{"formula": "alpha-quartz germanium dioxide", "sg": "No. 152", "case": "magnesium-on-germanium substitution (Mg_{Ge}), net spin 1 μB at charge -1 and 0 μB at charge -2", "xc": "HISS", "remark": "the carrier changes its orbital on the way; such barriers missed their lab check, and real ones can be far lower", "Eb,n (classical, CC diagram, q = -1 before capture) [eV]": 0.51, "non-radiative electron-capture barrier by Marcus theory, starting from charge state -1 [eV]": 0.66, "Marcus barrier for hole capture in charge state -2 [eV]": 0.84}
{"formula": "tetragonal barium titanate", "case": "calcium-on-titanium substitution (Ca_{Ti})", "xc": "r²SCAN", "remark": "the perfect host is probably unstable at 0 K", "unpaired electron count at charge 0": 0.0, "unpaired electron count at charge -1": 1, "unpaired electron count at charge -2": 0.0}
{"formula": "non-crystalline In–Ga–Zn oxide with [In]:[Ga]:[Zn] = 1:2:1", "case": "H atom (neighbours In at 1.75 Å (which has 4 O), In at 2.29 Å (5 O); nearest O at 2.56 and 2.57 Å) at an O vacancy holding one H (charge -1; as H on metal; the missing O was bonded to 2 In and 1 Ga; nearest metals Zn at 1.6 Å, Ga at 1.7 Å, In at 2.3 Å, In at 2.5 Å and In at 3.7 Å)", "xc": "r²SCAN", "remark": "such values missed their lab check, which had only other elements; a learned potential made the glass; metals trap two of the electrons, and in HSE06 such forms are almost never as stable as charge +1", "²H C_Q [MHz]": 0.053, "quadrupole asymmetry parameter η": 0.29}
{"formula": "bare (0001)-oriented Co", "case": "band of the Mo-Cl stretch of Cl bonded to Co and Mo (mixed with the symmetric Co-O stretch of O bonded to two Co and Mo; 2 modes per cell) at the reacting site after the step MoO2Cl2 → MoOCl2* + O*, 0.8 nm² cell", "xc": "r2SCAN+rVV10", "remark": "the product may have lower forms", "mean length of the bonds involved in the stretch [Å]": 2.348, "Cartesian harmonic force constant k coupling the two atoms along their bond [eV/Å²]": 8.4, "participation of the named motion in the band [%]": 44}
{"formula": "Hf(N(CH3)2)2(NH2)Cp adsorbed on Hf/N-terminated HfN(100)", "xc": "optB88-vdW//rev-vdW-DF2", "remark": "the same calculation in rev-vdW-DF2 missed its lab check", "E_f (vs. Hf(s), CH4(g), NH3(g), H2(g)) [eV]": 3.23}
{"formula": "reaction in which aqueous acid, as H3O⁺, hydrolyzes the Ti–N bond of a TiF3-NHTi(OH)3 cluster mimicking an oxidized titanium nitride surface", "case": "3 further explicit waters, etchant at 1 mol/L, hydrolysis", "xc": "PBE0-D3(BJ)/SMD//B3LYP-D4", "remark": "this method missed its lab check; the metal has fewer neighbors than in many solids, so may react far more easily than its film; the metal may hold too few waters; ωB97M-V's barriers on metals are below measured ones; forms with a further bridge, which can be much lower, were left out", "Gibbs free energy barrier at 25 °C (largest rise from the reactants or any preceding minimum) [kJ mol⁻¹]": 37.3, "log10 of the pseudo-first-order Eyring rate constant per bond in s⁻¹ at 25 °C and 1 mol/L etchant": 6.3}
{"formula": "reactant complex of the gas-phase protolysis Ni(dmap)2 + CH3OH → Ni(CH3O)(dmap) + Hdmap", "case": "singlet; Hdmap: 1-dimethylamino-2-propanol, dmap: 1-dimethylamino-2-propoxide", "xc": "ωB97X-D3(BJ)", "Ni-O internuclear distance for the bond broken in going from reactants to products [Å]": 1.86, "Mayer bond index of the Ni-O bond that the reaction cleaves": 1.12, "H-O internuclear distance for the bond broken in going from reactants to products [Å]": 0.99, "Mayer bond index of the H-O bond that the reaction cleaves": 0.90, "Ni–O distance (bond formed in the reaction) [Å]": 3.53, "Ni-O Mayer bond order (bond formed by the reaction)": 0.00}
{"formula": "elementary step HI* → H* + I* on the Si-terminated NiSi2(111) surface bearing 6.9 pre-adsorbed I per nm²", "case": "1.15 nm² cell", "xc": "harmonic transition-state theory on RPBE//rev-vdW-DF2", "remark": "an adsorbed state may be short-lived; the reactant is unbound in this method, so this means little", "log10 kf(200 °C) in s⁻¹": 4.4, "log10 kf(300 °C) in s⁻¹": 5.8, "log10 kf(400 °C) in s⁻¹": 6.8}